DFT results

1. beta-Si3N4, silicon vacancy neighboring oxygen at an interstitial site (V(Si)–O(i)), charge +3, spin 1/2, about C1 symmetry, nucleus: N with 1 O at 1.41 Å and 2 Si at 1.72 to 1.74 Å, 2.26 Å from the atom with the most spin: DFT-HSE06 isotropic part of the nitrogen-14 hyperfine tensor 5.57 MHz, ¹⁴N anisotropic hyperfine constant b (A∥ = a + 2b) 1.22 MHz, e²Qq/h (¹⁴N) 7.92 MHz, asymmetry parameter of the electric-field-gradient (EFG) tensor 0.51, site spin magnetisation (Voronoi-cell integration) 0.015 electrons, s-projected spin magnetization within the atom's PAW sphere 0.002 electrons
2. bare TiN(100) surface, MoF6 adsorbed on a full inhibitor layer of bis(dimethylamino)dimethylsilane (bound by SiMe2(NMe2)2 → SiC4H12N* + C2H6N*; 1.1 per nm²), less one molecule per cell,, simulation cell cross-section 1.78 nm²: transition-state theory on optB88-vdW//r2SCAN+rVV10 (remark: not checked against measurements; with estimated vibrations) kB T² d ln k_des/dT for molecular desorption at 400 °C 4.83 eV, log10 of the first-order rate constant for molecular desorption in s⁻¹ at 250 °C -28.8, log10 of the first-order rate constant for molecular desorption in s⁻¹ at 400 °C -18.4, log10 of the first-order rate constant for molecular desorption in s⁻¹ at 550 °C -11.8
3. bixbyite In2O3 (Ia-3), oxygen interstitial neighboring an oxygen interstitial (O(i)–O(i)), charge -2, atom: O with 4 In at 2.13 to 2.16 Å and 6 O at 2.55 to 2.64 Å, part of the defect: r2SCAN ΔSCF (remark: such values missed their lab check) O 1s core-level binding energy shift from the defect-free crystal -1.98 eV, O 1s BE shift due to initial-state effects, relative to the perfect lattice -2.08 eV, final-state term of the O 1s CLS (referenced to the defect-free bulk) 0.10 eV
4. complex of one H2 molecule with a free-standing hexagonal BN monolayer whose pore (one missing six-atom ring) is lined by 6 H atoms, one per rim atom: r2SCAN+rVV10 (remark: r2SCAN+rVV10 missed its lab check on the few such cases measured) transition-state energy ETS for crossing the membrane, relative to the free gas 0.64 eV, energy of physisorption (negative if energetically favourable) -0.045 eV, diffusion barrier through the sheet, starting from the physisorption site 0.68 eV
5. polar orthorhombic (Pca21) HfO2 with Zr on 25% of the cation sites, stress-free, one quasi-random Hf24Zr8O64 cell, uniform polarization reversal with the polar and spacer layers swapping roles: DFT (LDA) (remark: not checked against measurements; another path to the same state is lower) polarization switching barrier 139.3 meV per formula unit
6. bare Cu(111) surface, hydridodimethylaluminium adsorbed, surface cell area 0.88 nm², p = 10 Pa: transition-state theory on optB88-vdW//r2SCAN+rVV10 (remark: not checked against measurements) log10 of the fractional coverage of physisorbed or chemisorbed intact molecules in equilibrium with the gas at 250 °C, not counting reactions -0.2
7. CH2CHC adsorbed on the Mo/N-terminated (001) surface of β-Mo2N: optB88-vdW//rev-vdW-DF2 (remark: the same calculation in rev-vdW-DF2 missed its lab check; the program warned about an electronic state) ΔEf [CH4(g)/H2(g) reference] 2.17 eV
8. S vacancy near the interface of amorphous HfO2 on monolayer MoS2, monolayer MoS2 side of interface 2, 1.5 Å in, site with 3 Mo neighbours: HSE06+D3(BJ) (remark: one site in one model; a broken-symmetry spin state; this method missed its lab check) thermodynamic charge transition level ε(0/-1) relative to the valence band maximum of monolayer MoS2 1.45 eV, transition level below conduction band of monolayer MoS2 (0/-1) 0.67 eV, 0/-1 CTL referenced to the VBM of amorphous HfO2 2.36 eV, separation between the amorphous HfO2 conduction-band edge and the 0/-1 trap level, EC − Et 3.19 eV, thermodynamic charge transition level ε(-1/-2) relative to the valence band maximum of monolayer MoS2 1.99 eV, transition level below conduction band of monolayer MoS2 (-1/-2) 0.13 eV
9. rutile GeO2, zirconium incorporated on the germanium sublattice (ZrGe), atoms exchanged with reservoirs of the pure elements: DFT-HSE06 (remark: a hybrid suits this metal reservoir poorly; not checked against measurements) formation energy (EF = Eg/2) -4.33 eV, defect charge state q (EF at midgap) 0.00 e, defect formation energy of the 0 charge state for EF at the valence band edge -4.33 eV
10. dissociative electron capture by gaseous CI2 to give CI⁻ and atomic iodine: PBE0-D3(BJ)//ωB97X-D3(BJ) (remark: not checked against measurements) Eth (thermochemical, 0 K) 0.35 eV
11. α-quartz SiO2 (P3_221), chromium incorporated on the silicon sublattice (CrSi): G0W0@r2SCAN + r2SCAN relaxation energies (remark: less sure for a partly filled d or f shell; an unsure finite-size correction; the carriers may be the host's own; a charge may not be stable; the host's gap may be too narrow; not converged with the cell's size; not checked against measurements) E(2+/+) - E_VBM 1.21 eV
12. sinoite (Si2N2O), oxygen-on-nitrogen antisite neighboring hydrogen at an interstitial site (O(N)–H(i)), charge -1, spin 1/2, about C1 symmetry, nucleus: Si with 1 O at 1.76 Å, 3 N at 1.77 to 1.82 Å and 1 Si at 2.48 Å, with the most spin: PBEsol on HSE06 geometries (remark: this charge is never the stable one; the isotropic part lacks core polarization) Fermi-contact hyperfine coupling a for silicon-29 -460 MHz, anisotropic ²⁹Si hyperfine constant b (A∥ = a + 2b) -25.6 MHz
13. gas-phase addition pathway from RuO4 + SiH4 to RuO2(SiH3O)(OH): ωB97M-V//ωB97X-D3(BJ) quantum tunnelling correction factor at 100 °C from the Eckart model for the highest transition state 1.3, quantum tunnelling correction factor at 200 °C from the Eckart model for the highest transition state 1.2, quantum tunnelling correction factor at 300 °C from the Eckart model for the highest transition state 1.1, quantum tunnelling correction factor at 400 °C from the Eckart model for the highest transition state 1.1
14. Sn-doped antipolar orthorhombic Pbca ZrO2 with 3.12% of the cation sites occupied by Sn, zero pressure, one Zr31SnO64 SQS: DFT-PBEsol (remark: not checked against measurements) total energy difference with respect to the polar Pca2_1 polymorph -10.5 meV per formula unit
15. the gas-phase dissociation AsCl2(OtBu) → AsCl(OtBu) + Cl: r2SCAN-D4//ωB97X-D3(BJ) (remark: not checked against measurements) D_0 3.32 eV
16. oxygen vacancy near the a-Al2O3/a-InGaZnO4 interface, 6.6 Å into the amorphous InGaZnO4 from interface 2, total charge +2, reaction: H in the O vacancy + H on a nearby anion → the vacancy + H2: DFT-r2SCAN (remark: one path at one site in one model; not checked against measurements) backward barrier 0.51 eV
17. a vacancy of Te beside a vacancy of Te in the same plane in free-standing monolayer 2H-WTe2: DFT-HSE06 (remark: such sites, shapes and spins missed their lab check) M_tot (spin only, q = +1) 1 μ_B, M_tot (spin only, q = 0) 0.0 μ_B, M_tot (spin only, q = -1) 1 μ_B, M_tot (spin only, q = -2) 0.0 μ_B
18. bare Ru(0001) surface, reaction PhCOOH → C7H5O2* + H* (by C-H scission; PhCOOH = benzoic acid), surface cell area 1.01 nm², p = 10 Pa: transition-state theory on optB88-vdW//r2SCAN+rVV10 (remark: r2SCAN+rVV10 missed its lab check on sticking probabilities; with estimated vibrations) decadic logarithm of the rate coefficient in s⁻¹ for reaction out of the adsorbed state at 250 °C 5.7
19. gaseous Mo(C2H4)(CO)5⁺, doublet, cation of: pentacarbonyl(ethylene)molybdenum: ωB97X-D3(BJ) zero-point vibrational energy 2.597 eV
20. reaction Ir(EtCp)(chd)* → Ir(EtCp)* + chd* on Ir(211) precovered with 1.6 (EtCp) per nm², 1.82 nm² cell, chd: 1,3-cyclohexadiene: harmonic transition-state theory on r2SCAN+rVV10//rev-vdW-DF2 (remark: the same calculation in rev-vdW-DF2 missed its lab check on clean surfaces' barriers; may be too fast, as any rise to the separated fragments isn't counted) log₁₀ of the forward rate constant kf (s⁻¹) at 200 °C 6.1, log₁₀ of the forward rate constant kf (s⁻¹) at 300 °C 7.3, log₁₀ of the forward rate constant kf (s⁻¹) at 400 °C 8.3, log10(reaction probability per collision from the gas) at 300 °C, site blocking by the layer ignored 0.0
21. porous OSG (SiCOH) with CH3/Si = 2/3 (Si27C18O45H54 cell), reaction Si-O + HCl → Si-Cl + H-O of one molecule with one Si-O bond, mean from a sample of 3 typical bonds: r2SCAN+rVV10 (remark: this method missed its lab check on reaction energies; the glass is a bond-switching model) energy of reaction from the separated gas molecule and glass, negative when energetically favored 0.42 eV
22. cubic GaAs, lanthanum incorporated on the gallium sublattice (LaGa), 1×10²⁰ cm⁻³ neutral defects, La displaced from the lattice site after relaxation: PBEsol (partly with r2SCAN force constants) + T-matrix and Boltzmann transport (remark: the same calculation in r2SCAN missed its lab check; from a small supercell, whose images affect the defect strongly) defect contribution to the mean phonon scattering rate at 0.5 THz 0.20 ns⁻¹, defect contribution to the mean phonon scattering rate at 1 THz 6.5 ns⁻¹, defect contribution to the mean phonon scattering rate at 1.5 THz 140 ns⁻¹, defect contribution to the mean phonon scattering rate at 2 THz 88 ns⁻¹, defect contribution to the mean phonon scattering rate at 3 THz 72 ns⁻¹, defect contribution to the mean phonon scattering rate at 4 THz 81 ns⁻¹
23. the gas-phase dissociative ionization e⁻ + IrS → Ir⁺ + S + 2 e⁻: CCSD(T)//ωB97X-D3(BJ) (remark: not checked against measurements; a large triples correction; includes a large, rough spin-orbit shift; a ground state's spin is unsure) Eth (thermochemical, 0 K) 12.89 eV
24. gas-phase reaction Co(dmap)3 + H2O → Co(OH)(dmap)2 + Hdmap, dmap: 1-dimethylamino-2-propoxo: transition-state theory on r2SCAN-D4//PBE0-D3(BJ) (remark: not checked against measurements; the saddle lies below the separated products; a ground state's spin is unsure; the barrier from the reactants' complex may be much higher) common logarithm of the pseudo-unimolecular rate constant in s⁻¹ at 200 °C with the co-reactant at 100 Pa 1.5, common logarithm of the pseudo-unimolecular rate constant in s⁻¹ at 300 °C with the co-reactant at 100 Pa 1.6, common logarithm of the pseudo-unimolecular rate constant in s⁻¹ at 400 °C with the co-reactant at 100 Pa 1.7